melt-quenched amorphous InGaZnO4 (quench rate 270 K/ps), O atom (bonded to 1 In and 3 Zn at 1.94 to 2.22 Å), defect-free quenched configuration #5; HSE06 on r2SCAN geometries (remark: such values missed their lab check; a learned potential made the glass; the sign means little, as η is near 1); ¹⁷O quadrupolar coupling constant C_Q -1.66 MHz